DFT results

Task: estimate the hybrid DFT (HSE06) result for substitutional C on the S site in a freestanding puckered SnS monolayer (remark: such sites, shapes and spins missed their lab check).
Answer: total magnetic moment (spin only) in charge state -2 0.0 μB, C–Sn bond length to the nearest neighbor (q = -2) 2.18 Å and QB(C) at q = -2 -1.64 e

Task: estimate the hybrid DFT (HSE06) result for oxygen vacancy near the HfO2/Si(001) interface (lower Si(001)/a-HfO2 interface (interface 2), 5.2 Å into the a-HfO2, site bonded to 3 Hf) (remark: one site in one model).
Answer: M_tot (spin) for charge state +1 1 μB, smallest Hf-Hf interatomic distance across the vacant site (charge state +1) 3.44 Å and Hirshfeld spin moment of the Hf atom carrying the most spin, charge state +1 0.29 μB

Q: What does hybrid DFT (HSE06) give for an O vacancy with 2 N in place of 2 O beside it near the interface of amorphous Al2O3 on amorphous InGa3Zn2O8 (0.7 Å into the amorphous Al2O3 from interface 1) (remark: one site in one model)?
A: The M_tot (spin) for charge state +4 is 2 μB and the Hirshfeld spin moment of the N atom carrying the most spin, charge state +4 is 0.91 μB.

Task: estimate the hybrid DFT (HSE06) result for substitutional Sb on the Sn site in freestanding 1T-SnS2 monolayer (remark: such sites, shapes and spins missed their lab check).
Answer: total magnetic moment (spin only) in charge state -1 0.0 μB, Sb–S bond length to the nearest neighbor (q = -1) 2.71 Å and QB(Sb) at q = -1 1.37 e